Calculations on an In atom (neighbours O at 2.10, 2.10, 2.16, 2.17, 2.21 and 2.45 Å; nearest metal Ga at 3.06 Å; 5.3 Å from the defect) at an O vacancy holding one H (charge 0; as H on metal; the missing O was bonded to 2 In, 1 Ga and 1 Zn; nearest metals In at 1.9 Å, In at 2.1 Å, Zn at 2.2 Å, Ga at 3.3 Å and Ga at 3.4 Å) in amorphous-phase InGaZnO4 with LAK on r²SCAN geometries (remark: a learned potential made the glass; it may ionize in a larger cell; this form is never the stable one in HSE06) yield a net s spin on the atom (in its PAW sphere) of 0.004 electrons, a net p spin on the atom (in its PAW sphere) of 0.001 electrons and a net d spin on the atom (in its PAW sphere) of 0.001 electrons.